{"formula": "Pb3SnSe3Te", "sg": "R3m", "xc": "r2SCAN meta-GGA", "formation energy from the elements [eV per atom]": -0.46}
{"formula": "TiCu3", "sg": "Fm-3m", "xc": "DFT (PBEsol)", "K_0 [GPa]": 161}
{"formula": "Ga2InN2As", "sg": "Imm2", "case": "(001) in-plane biaxial strain of +0.75%", "xc": "DFT (PBEsol)", "electronic DOS in a window of about ±0.2 eV centered on the Fermi energy [states/eV per atom]": 0.150, "E(ε) − E(0) [meV atom⁻¹]": 0.775, "⟨σ_∥⟩ (tension positive) [GPa]": 0.969}
{"formula": "NbFeAs", "sg": "F-43m", "xc": "DD-RSH-CAM", "calculated minimum direct energy gap [eV]": 2.091}